Calculated properties

Task: estimate the r²SCAN result for the (11-23) surface of Sc2MnFe3 in R-3m.
Answer: surface energy per unit area 1.85 J/m2

Task: estimate the r²SCAN result for the (112) facet of BPSi2 in I-42d.
Answer: surface energy per unit area 1.66 J/m2

Task: estimate the r²SCAN result for the (010) surface of orthorhombic SrSnO3 in Pnma.
Answer: surface energy per unit area 1.33 J/m2

Task: estimate the r²SCAN result for the (100) facet of B2LuRu in Pnma.
Answer: surface energy per unit area 2.62 J/m2

Task: estimate the r²SCAN result for the (11-20) facet of Ca7Mg4O12Pd in P3m1.
Answer: surface energy per unit area 1.00 J/m2

Q: What does r²SCAN give for the (0001) surface of MgSbO3 in R3?
A: The surface energy per unit area is 0.22 J/m2.

Task: estimate the r²SCAN result for the (100) surface of Mg7Ta16SbO48 in Fmmm.
Answer: surface energy per unit area 1.19 J/m2

Task: estimate the r²SCAN result for the (001) facet of orthorhombic O3SrZr in Pnma.
Answer: surface energy per unit area 1.31 J/m2

Task: estimate the r²SCAN result for the (100) facet of GeO8Zr3 in I-42m.
Answer: surface energy per unit area 1.57 J/m2

Q: What does r2SCAN+rVV10 give for the (211) facet of AsInS4 in I-4?
A: The surface energy per unit area is 0.41 J/m2.

Q: What does r2SCAN+rVV10 give for the (010) surface of Rb3GeSe3 in C2/c?
A: The surface energy per unit area is 0.33 J/m2.

Task: estimate the r²SCAN result for the (011) facet of InO4V in Cmcm.
Answer: surface energy per unit area 0.72 J/m2

Q: What does r²SCAN give for the (110) facet of L21 Pd2SnTb?
A: The surface energy per unit area is 1.04 J/m2.

Q: What does r²SCAN give for the (10-11) facet of As2Ba2O8Sn in R-3m (remark: perhaps lowered by a distortion)?
A: The surface energy per unit area is 0.68 J/m2.

Q: What does r²SCAN give for the (001) facet of Co3GeSn5 in C2/m (remark: perhaps lowered by a distortion)?
A: The surface energy per unit area is 0.99 J/m2.

Task: estimate the r²SCAN result for the (001) surface of Mn6Ga2N in P4/mmm.
Answer: surface energy per unit area 1.23 J/m2

Task: estimate the r2SCAN+rVV10 result for the (001) facet of Ga7Se20Y in Cm.
Answer: surface energy per unit area 0.22 J/m2

Q: What does r²SCAN give for the (11-2) facet of AlGe3Mo2 in P1?
A: The surface energy per unit area is 1.68 J/m2.

Q: What does r²SCAN give for the (01-2) facet of Ga31O48Y in P1?
A: The surface energy per unit area is 1.29 J/m2.

Q: What does r²SCAN give for the (111) facet of Gd2HgO4 in C2/m?
A: The surface energy per unit area is 0.74 J/m2.

Q: What does r2SCAN+rVV10 give for the (11-1) facet of Ir2O12Y5 in C2/m?
A: The surface energy per unit area is 1.49 J/m2.

Task: estimate the r²SCAN result for the (150) facet of Al4NiSr in Cmcm (ISPIN = 1).
Answer: surface energy per unit area 1.09 J/m2

Q: What does r²SCAN give for the (111) facet of Al2B2Co3 in Cmmm?
A: The surface energy per unit area is 1.77 J/m2.

Task: estimate the r2SCAN+rVV10 result for the (001) surface of AgHg2AlTe4 in I-42m.
Answer: surface energy per unit area 0.24 J/m2